| formula | case | theory | remark | result |
|---|---|---|---|---|
| CCHCHC adsorbed on Ir(111) precovered with 3.9 O per nm² | 1.03 nm² cell | RPBE//rev-vdW-DF2 | the same calculation in rev-vdW-DF2 missed its lab check on clean surfaces | reaction energy of formation from gaseous CH4 and gaseous H2 5.72 eV; ΔE_ads relative to the clean surface (positive = weaker adsorption) 0.53 eV |
| Ta((CH3)3CN)(N(CH3)2)3(NH3) adsorbed on N-terminated ε-TaN(10-11) | - | RPBE//rev-vdW-DF2 | the same calculation in rev-vdW-DF2 missed its lab check | formation energy taking Ta(s), CH4(g), NH3(g) and H2(g) as the reference states 9.44 eV |
| interstitial O in amorphous In-Ga-Zn oxide (In:Ga:Zn = 1:3:2) | at a site where it rests at charge 0 as a peroxide ion, with O bonded to Ga at 1.87 Å, Zn at 2.05 Å, and O bonded to Zn at 2.07 Å, In at 2.14 Å, Fermi level at the conduction band minimum, against ½O2 | HSE06 hybrid DFT | a learned potential made the glass; not checked against measurements, and a related check on crystals missed; a single hole may be bound too weakly; one site in one model; a lower form of another sort isn't counted | E_f (q = -1) 0.47 eV |
| N occupying the oxygen site in a-InGaZnO4 cooled from the melt at 270 K/ps | O site, host distances d(O–Ga) = 1.87, 1.92 Å, d(O–In) = 2.18 Å, d(O–Zn) = 2.22 Å, E_F = E_CBM, μ = ½E(N2) and ½E(O2) | r2SCAN meta-GGA | a learned potential made the glass; not checked against measurements, and a related check on crystals missed; one site in one model; may include the glass's own relaxation | E_f (q = +1) 5.58 eV; E_f (q = -1) 4.11 eV |
| F on O's site in amorphous In-Zn oxide (In:Zn = 1:1) | at an O site originally bonded to Zn at 1.95 Å, In at 2.05 Å, In at 2.11 Å, Fermi level at the conduction band minimum, against ½F2 and ½O2 | HISS | a learned potential made the glass; not checked against measurements; one site in one model | E_f (q = +1) -1.10 eV |
| one F atom replacing one O atom in amorphous In-Ga-Zn oxide (In:Ga:Zn atomic ratio 4:1:1) | at an O site with original bond lengths of 1.85 and 1.87 Å (Ga–O) and 2.13 Å (In–O), E_F at the CBM, relative to ½F2 and ½O2 | HSE06 hybrid DFT | a learned potential made the glass; not checked against measurements; one site in one model; in a larger cell the conduction band may take its electrons; includes a lasting rearrangement of the glass | E_f (q = -1) 2.58 eV |
| intact N2 molecule in the interstitial space of amorphous In–Ga–Zn oxide (In/Ga/Zn = 1/2/1) | at a site beside a void where it rests at charge 0 as an N2 molecule, with N bonded to In at 2.53 Å, and N bonded to In at 2.50 Å, Fermi level at the conduction band minimum, against N2 gas | HSE06 (relaxed in HSE06) | a learned potential made the glass; not checked against measurements; without dispersion; one site in one model | E_f (q = 0) 0.96 eV |
| Mo((CH3)3CN)Cl adsorbed on Mo(110) | - | optB88-vdW//rev-vdW-DF2 | the same calculation in rev-vdW-DF2 missed its lab check | energy of formation from Mo(s), CH4(g), NH3(g), HCl(g) and H2(g) -0.15 eV |
| substitutional Cl on the O site in amorphous In-Ga-O (In:Ga = 2:1) | at an O site with original bond lengths of 1.86 and 1.94 Å (Ga–O) and 2.26 Å (In–O), E_F at the CBM, relative to ½Cl2 and ½O2 | HSE06 (relaxed in HSE06) | a learned potential made the glass; not checked against measurements; one site in one model | E_f (q = +1) 1.66 eV |
| SiH2SiH2 adsorption on Ni-terminated δ-Ni2Si(100), axes ordered b < a < c | - | r2SCAN+rVV10//rev-vdW-DF2 | the same calculation in rev-vdW-DF2 missed its lab check | reaction energy of formation from gaseous SiH4 and gaseous H2 -2.80 eV |
| atomic H adsorbed on Rh(111) precovered with 4.0 NH per nm² | 1.01 nm² cell | optB88-vdW//rev-vdW-DF2 | the same calculation in rev-vdW-DF2 missed its lab check on clean surfaces | E_f [reference species: H2(g)] -0.38 eV; ΔE_ads relative to the clean surface (positive = weaker adsorption) 0.08 eV |
| one N atom replacing one O atom in amorphous In-Ga-Zn oxide (In:Ga:Zn atomic ratio 3:1:2) | O site initially coordinated by four In (2.10, 2.18, 2.21, 2.27 Å), Fermi level at the CBM, chemical potentials from ½N2 and ½O2 | HISS | a learned potential made the glass; not checked against measurements, and a related check on crystals missed; one site in one model | E_f (q = -1) 3.74 eV |